Simulation summary

Li–Pd pair (neutral atoms, isolated), lowest electronic state found, spin-unrestricted by scalar-relativistic r2SCAN → total spin squared ⟨S²⟩ at an interatomic distance of 0.35 Å 0.75, total spin squared ⟨S²⟩ at an interatomic distance of 0.4 Å 0.75, total spin squared ⟨S²⟩ at an interatomic distance of 0.45 Å 0.75, total spin squared ⟨S²⟩ at an interatomic distance of 0.5 Å 0.75, total spin squared ⟨S²⟩ at an interatomic distance of 0.6 Å 0.75, total spin squared ⟨S²⟩ at an interatomic distance of 0.7 Å 0.75
hydroxylated monoclinic ZrO₂(1̄11) facet bearing 4.5 bridging OH groups per square nanometer, tricarbonyl(trimethylenemethane)ruthenium adsorbed on a full inhibitor layer of acetylacetone (enol) (bound by Hacac + OH* → C5H7O2* + H2O; 3.0 per nm²), less one molecule per cell,, 1.33 nm² cell by transition-state theory on optB88-vdW//r2SCAN+rVV10 (remark: not checked against measurements; the reference layer relaxed to a lower form; with estimated vibrations) → kB T² d ln k_des/dT for molecular desorption at 250 °C 0.65 eV, log10 k_des (k_des in s⁻¹) for desorption of the intact molecule at 150 °C 9.8, log10 k_des (k_des in s⁻¹) for desorption of the intact molecule at 250 °C 11.3, log10 k_des (k_des in s⁻¹) for desorption of the intact molecule at 350 °C 12.3
gas-phase dissociative ionization e⁻ + Nb(NtBu)Cl3 → Nb(NtBu)Cl2 + Cl⁺ + 2 e⁻ by PBE0-D3(BJ)//ωB97X-D3(BJ) (remark: not checked against measurements) → thermochemical threshold Eth(0 K) 17.54 eV
amorphous InGaO_x (In/Ga = 1/1), O atom (bonded to 1 In and 2 Ga; 3.74 Å from the defect) at interstitial H (charge -1; as a hydroxyl; nearest metals Ga at 2.5 Å, Ga at 2.5 Å, Ga at 2.5 Å, In at 2.5 Å and Ga at 3.1 Å) by r2SCAN (remark: not checked against measurements; a learned potential made the glass; metals trap two of the electrons, and in HSE06 such forms are almost never as stable as charge +1; includes a lasting rearrangement of the glass; without the cell's charged background, about 0.2 eV higher per unit of positive charge; with the core hole its sign may differ) → O 1s binding energy shift in the initial-state approximation, relative to the O mean in the pristine film -0.09 eV, O 1s binding energy shift in the initial-state approximation, relative to the same atom without the defect -0.18 eV
clean Pt(111), O atom (bonded to 3 Pt of the surface) of the adsorbed product of the step RuO4 → RuO3* + O*, coverage 0.94 per nm² by r2SCAN+rVV10 (remark: the program warned about the relaxation's electronic state; the product may have lower forms) → min. O-Pt bond length (to surface) 2.02 Å, largest O(adsorbate)–Pt(surface) bond distance 2.03 Å, perpendicular height above the outermost heavy atom of the adsorbate-free substrate 1.1 Å
a-Si₃N₄ (F: 4.3 nm⁻², NH: 4.3 nm⁻²), reaction N-H* + SiMe3(NMe2) → N-SiMe3* + HNMe2 (SiMe3(NMe2) = (dimethylamino)trimethylsilane), 1.16 nm² cell by HSE06-D3(BJ)//r2SCAN+rVV10 (remark: not checked against measurements; its edge-sharing tetrahedra may be unusually reactive; one patch of a glass that a learned potential made; the slab has a lower form) → ΔEr for forming the adsorbed products from the non-interacting reactants -1.14 eV, ΔE, separated reactants → separated products -0.66 eV, energy cost of desorbing the volatile by-product 0.48 eV
TiN(100) (clean surface), WF6 adsorbed on a full inhibitor layer of bis(dimethylamino)dimethylsilane (bound by SiMe2(NMe2)2 → SiC4H12N* + C2H6N*; 1.1 per nm²), 1.78 nm² cell by transition-state theory on rev-vdW-DF2//r2SCAN+rVV10 (remark: not checked against measurements; with estimated vibrations) → kB T² d ln k_des/dT for molecular desorption at 400 °C 2.61 eV, log10 k_des (k_des in s⁻¹) for desorption of the intact molecule at 250 °C -7.3, log10 k_des (k_des in s⁻¹) for desorption of the intact molecule at 400 °C -1.7, log10 k_des (k_des in s⁻¹) for desorption of the intact molecule at 550 °C 1.9
paratellurite (tellurium dioxide), Sn(Te) center by r2SCAN with HSE06 band edges (remark: a charge may not be stable; such peaks were too low in GaN) → peak photon energy emitted if hole capture by the -1 charge state is radiative 1.27 eV
Al/Ir-terminated IrAl(110) with adsorbed AlCl₃ by optB88-vdW//rev-vdW-DF2 (remark: the same calculation in rev-vdW-DF2 missed its lab check) → Ead (negative = bound) -2.08 eV, formation energy E_f with respect to solid aluminum and gaseous HCl and H₂ -5.36 eV
MoS₂ nanosheet one layer thick, carrying 11.5 Cl adatoms per square nanometre, reaction Cl(g) → Cl(surface), 1.40 nm² cell by HSE06//r2SCAN+rVV10 (remark: not checked against measurements; a rebuilt layer, which a real surface needn't reach) → mean reaction energy between zero coverage and this coverage -1.01 eV
α-cristobalite SiO2(101) with 4.9 single silanols per nm², Br atom (bonded to Al) of intact adsorbed AlBr3, coverage 0.61 per nm² by r2SCAN ΔSCF on r2SCAN+rVV10 geometries (remark: not checked against measurements) → Br 3d5/2 binding energy minus that of Br bonded to Al in gaseous AlBr₃ -1.54 eV, initial-state contribution to the Br 3d5/2 core-level shift relative to Br bonded to Al in gas-phase AlBr₃ -1.01 eV, electronic relaxation part of the bromine 3d5/2 XPS shift, referenced to Br attached to Al in AlBr₃ vapour -0.53 eV
fluorinated β-Ga₂O₃(010) with 11.6×10¹⁴ F/cm², ligand transfer F* + Al(C2H5)3 → C2H5* + AlF(C2H5)2, which hands C2H5 to a top Ga atom (originally bonded to 3 F and 2 O), 1.37 nm² cell by HSE06-D3(BJ)//r2SCAN+rVV10 (remark: r2SCAN+rVV10 missed its lab check on barriers; the saddle may be that of another motion; the surface is metastable, as it has a lower form) → TS energy relative to separated reactants -2.47 eV, activation energy of the reverse reaction, measured from the adsorbed products 0.67 eV, overall energy barrier, desorption included (largest energy rise from any state to any later state) 1.70 eV
Sn_Ir in IrSi(011) (Si-terminated, site depth 0.6 Å), axes b < a < c, Sn relaxes off the site by rev-vdW-DF2 (remark: metastable, as the impurity lies lower away from the site) → Sn z-coordinate relative to the top atoms of the clean slab (positive towards vacuum) 0.91 Å, deviation of the tin atom from the regular lattice position 1.60 Å, shortest Sn–Ir distance 2.68 Å, shortest Sn–Si distance 2.84 Å, Bader net atomic charge Q(Sn) 0.56 e, maximum displacement of the host atoms 0.34 Å
oxygen vacancy in amorphous In–Ga–O (In:Ga = 1:5), 180-atom sample no. 8 by HSE06 (relaxed in HSE06) (remark: a learned potential made the glass; not checked against measurements) → long-range diffusion barrier relative to the most stable site, q = +2 1.58 eV
H_i near the interfaces of the HfO₂/SiO₂/Si(001) stack, 0.7 Å into the Si from interface 1, the upper (001) face of Si against SiO2, bonded to 2 Si at charge +1, bonded to 1 Si at charge -1, Fermi level at the VBM of Si, against H2 molecules by HSE06 (remark: one site in one model; not checked against measurements) → ΔHf (q = +1) 0.41 eV, ΔHf (q = 0) 1.33 eV, ΔHf (q = -1) 2.24 eV
gas-phase ion-pair formation e⁻ + ZrF(NMe2)2 → Zr(NMe2)2⁺ + F⁻ + e⁻ by B2GP-PLYP-D3(BJ)//ωB97X-D3(BJ) (remark: not checked against measurements) → thermochemical threshold Eth(0 K) 8.96 eV